crystal  theory  remark  terrace migration energy for hopping, upper terrace [eV]  diffusion barrier for hopping along the lower step edge [eV]  push-out barrier for step descent, from the upper edge [eV]  Ehrlich–Schwöbel barrier via atomic exchange (saddle-point energy at the step minus that on the terrace) [eV]
a single Mn adatom at a B step (with a triangular microfacet) of Au(111)  RPBE  the same calculation in r2SCAN+rVV10 missed its lab check on barriers; the adatom is metastable, as it's lower once it enters or rearranges the surface  0.102  0.219  0.020  -0.059